Simulation summary

Ga2Cu2Te3S [#5] was studied in AMSET without the carriers' screening of phonons (r2SCAN's bands fitted to HSE06's, with spin-orbit coupling), where its Fröhlich scattering fraction for holes in the impurity-free crystal at 600 K equals 92 %, its p-type power factor anisotropy at 600 K (AMSET, best-axis peak over worst-axis value at the same doping) equals 1.2, its maximum p-type power factor along the best axis at 600 K from AMSET equals 27.7 μW/(cm K²), its p-type conductivity at p = 10¹⁹ cm⁻³ and 600 K (AMSET) equals 65 S/cm and its hole mobility at p = 10¹⁹ cm⁻³ and 600 K (AMSET) equals 41 cm2/V·s.
AlNa3P2 [#72] was studied in AMSET without the carriers' screening of phonons (r2SCAN's bands fitted to HSE06's, with spin-orbit coupling), where its Fröhlich scattering fraction for holes in the impurity-free crystal at 600 K equals 97 %, its p-type power factor anisotropy at 600 K (AMSET, best-axis peak over worst-axis value at the same doping) equals 11.7, its maximum p-type power factor along the best axis at 600 K from AMSET equals 17.2 μW/(cm K²), its p-type conductivity at p = 10¹⁹ cm⁻³ and 600 K (AMSET) equals 3 S/cm and its hole mobility at p = 10¹⁹ cm⁻³ and 600 K (AMSET) equals 2 cm2/V·s.